{"formula": "Al", "sg": "Fm-3m, No. 225", "case": "(553) slab, miscut from (111), without reconstruction", "lab value": "Al (Fm-3m): work function = 4.2 eV (approximate)", "xc": "LDA on rescaled PBEsol geometries", "remark": "not checked against measurements", "work function [eV]": 4.22}
{"formula": "one Ir atom on free-standing single-layer 1H-MoS2 with 3 vacant S columns around one ring", "case": "at its landing site", "xc": "r²SCAN+rVV10", "remark": "this method missed its lab check", "distance of the atom from the monolayer mid-plane [Å]": 1.41}
{"formula": "an O vacancy near the interface of amorphous HfO2 on amorphous InGa3Zn2O8", "case": "6.3 Å into the amorphous InGa3Zn2O8 from interface 2, at a site bonded to 3 Ga + 1 Zn", "xc": "HSE06", "remark": "one site in one model; a metastable level; this method missed its lab check; includes rebonding", "E − EV of amorphous InGa3Zn2O8 for the vertical +1 → 0 transition [eV]": 3.09, "energy gained by relaxing the defect in charge state 0 from the geometry of charge state +1 [eV]": 1.37, "E − EV of amorphous InGa3Zn2O8 for the vertical 0 → +1 transition [eV]": 0.27, "energy gained by relaxing the defect in charge state +1 from the geometry of charge state 0 [eV]": 1.44, "mass-weighted atomic displacement on charge capture or emission, ΔQ (+1/0) [amu^½ Å]": 9.1}
{"formula": "YWC2", "sg": "Pnma", "case": "r2SCAN structure, axes b < a < c", "xc": "PBEsol + Boltzmann transport with a constant mean free path", "remark": "not checked against measurements", "[ρ(B) − ρ(0)]/ρ(0) (orbital, B ⊥ J, mean of three axes, Bλ = 100 T nm) [%]": 2.3, "[ρ(B) − ρ(0)]/ρ(0) (orbital, B ⊥ J, mean of three axes, Bλ = 1000 T nm) [%]": 62, "ordinary (orbital) longitudinal magnetoresistance averaged over three axes at a field–mean-free-path product of 100 T nm [%]": 0.93, "ordinary (orbital) longitudinal magnetoresistance averaged over three axes at a field–mean-free-path product of 1000 T nm [%]": 20}